Computed values

formula & case & functional & remark & result \\
\hline
aqueous Si-O scission with OH⁻ as the etching species (SiF3-OSi(OH)3 cluster for SiO2) & second alternative to the lowest reaction path found, via an associative mechanism, 4 extra explicit waters, c(etchant) = 1 mol/L & PBE0-D3(BJ)/SMD//B3LYP-D4 & this method missed its lab check & Gibbs energy barrier at 25 °C (largest rise from the reactants or any minimum reached first) 64.1 kJ/mol \\
GeH2(GeH3)-GeH3 + H2O2 reaction in water (Ge–Ge bond oxidation, Ge cluster model) & single-step oxidation in 1 M etchant, 6 extra water molecules treated explicitly & ωB97M-V/C-PCM//B3LYP-D4 & this method missed its lab check; ωB97M-V's barriers for Ge and SiGe are far above those from measured etch rates & Gibbs energy barrier at 25 °C (largest rise from the reactants or any minimum reached first) 184.8 kJ/mol; log10 of the Eyring rate per bond in s⁻¹ (25 °C, 1 mol/L of etchant) -19.6 \\
aqueous peroxyacetic-acid oxidation of the Si-C bond in the SiC-or-SiCO model cluster SiF3-CH2SiH3 & pathway other than the lowest located, oxidation via two or more elementary steps, 3 additional waters treated explicitly, 1 molar etchant & PBE0-D3(BJ)/SMD//B3LYP-D4 & this method missed its lab check & Gibbs energy barrier at 25 °C (largest rise from the reactants or any minimum reached first) 108.1 kJ/mol \\
wet-etch step in which HF in water breaks the Sn-O bond of the SnO2 cluster model Sn(OH)F2-OSn(OH)3 & pathway other than the lowest located, new ligand first coordinates at the metal center, 3 additional waters treated explicitly, 1 molar etchant & LC-ωPBE-D3(BJ)/SMD//B3LYP-D4 & this method missed its lab check; the metal has fewer neighbors than in many solids, so may react far more easily than its film; the metal may hold too few waters; ωB97M-V's barriers on metals are below measured ones; forms with a further bridge, which can be much lower, were left out & Gibbs energy barrier at 25 °C (largest rise from the reactants or any minimum reached first) 65.4 kJ/mol \\